Calculations on Y5Bi3 [P63/mcm] with PET-OMAD-S (machine-learned potential) yield an elastic constant C44 of 29.55 GPa. Calculations on In3PAsSb [P3m1] with DFT-PBE (remark: doubtful) yield an elastic constant C44 of 20.96 GPa, a Poisson's ratio from the Hill-averaged bulk and shear moduli of 0.304, a HV (empirical estimate) of 3.150 GPa, a polycrystalline longitudinal elastic wave velocity vl of 3.789 km/s, a transverse acoustic velocity vT in polycrystalline form of 2.012 km/s and a θD^el of 213.7 K. With PET-OMat-S (machine-learned potential), we obtain for KMgSb [P4/nmm] (on the lattice of KMgBi) an elastic constant C44 of 11.51 GPa, a Poisson's ratio from the Hill-averaged bulk and shear moduli of 0.190, a polycrystalline longitudinal elastic wave velocity vl of 3.294 km/s, a transverse acoustic velocity vT in polycrystalline form of 2.039 km/s and a θD^el of 205.1 K. With DFT-PBE, we obtain for NbTe4 [P4/mcc] an elastic constant C44 of 12.35 GPa. With PET-OMat-S (machine-learned potential), we obtain for Al2PBi [P3m1] an elastic constant C44 of 24.72 GPa. Calculations on LuGa2AlS6 [R3] with PET-MAD-S 1.6 (machine-learned potential) yield an elastic constant C44 of 25.96 GPa, a Poisson's ratio from the Hill-averaged bulk and shear moduli of 0.341, a polycrystalline longitudinal elastic wave velocity vl of 5.293 km/s, a transverse acoustic velocity vT in polycrystalline form of 2.600 km/s and a θD^el of 324.1 K. With SevenNet-l3i5+D3(BJ) (machine-learned potential), we obtain for ZnTlInO4 [R3m] an elastic constant C44 of 38.81 GPa, a Poisson's ratio from the Hill-averaged bulk and shear moduli of 0.375, a polycrystalline longitudinal elastic wave velocity vl of 4.793 km/s, a transverse acoustic velocity vT in polycrystalline form of 2.140 km/s and a θD^el of 298.7 K. Calculations on FePtNi6 [P4/mmm] with EAM (force field) yield an elastic constant C44 of 116.5 GPa. With DFT-PBEsol, we obtain for Na3AuO [Pm-3m] an elastic constant C44 of 19.46 GPa, a Poisson's ratio from the Hill-averaged bulk and shear moduli of 0.239, a polycrystalline longitudinal elastic wave velocity vl of 3.568 km/s, a transverse acoustic velocity vT in polycrystalline form of 2.089 km/s and a θD^el of 259.5 K. Calculations on AgZn2OH3 [P4/mmm] with MACE-MPA-0 (machine-learned potential) yield an elastic constant C44 of 7.07 GPa. With MACE-MPA-0 (machine-learned potential), we obtain for ZnIn2GeO6 [P-6m2] an elastic constant C44 of 56.52 GPa. Calculations on CsCl-type LiHg [Pm-3m] with PBE+D3 yield an elastic constant C44 of 28.14 GPa, a Poisson's ratio from the Hill-averaged bulk and shear moduli of 0.264, a polycrystalline longitudinal elastic wave velocity vl of 2.445 km/s, a transverse acoustic velocity vT in polycrystalline form of 1.384 km/s and a θD^el of 176.9 K. With GFN1-xTB (tight binding), we obtain for SiGe [P-3m1] an elastic constant C44 of 29.63 GPa. Calculations on In2GaSb3 [I-4m2] with DFT (LDA) (remark: doubtful) yield an elastic constant C44 of 31.35 GPa, a Poisson's ratio from the Hill-averaged bulk and shear moduli of 0.292, a HV (empirical estimate) of 3.578 GPa, a polycrystalline longitudinal elastic wave velocity vl of 3.726 km/s, a transverse acoustic velocity vT in polycrystalline form of 2.020 km/s and a θD^el of 212.1 K. Calculations on BaYbPCl [R3m] with MACE-MPA-0+D3(BJ) (machine-learned potential) yield an elastic constant C44 of 33.37 GPa. Calculations on HfWC2 [P4/mmm] (on the lattice of HfTaC2) with PET-MAD-S 1.6 (machine-learned potential) yield an elastic constant C44 of 113.1 GPa, a Poisson's ratio from the Hill-averaged bulk and shear moduli of 0.244, a polycrystalline longitudinal elastic wave velocity vl of 5.501 km/s, a transverse acoustic velocity vT in polycrystalline form of 3.200 km/s and a θD^el of 465.7 K.